{"formula": "hexagonal AcAl2", "sg": "P6/mmm", "case": "elements: metals", "xc": "PBEsol", "remark": "another defect is cheaper", "energy of the cheapest swap of two unlike atoms [eV]": 3.47}